At the DFT-r2SCAN level, ordered Hf0.8Zr0.2Mn (P4/mmm) (AFM, alternating (110) planes) shows a computed bandgap of 0.00 eV.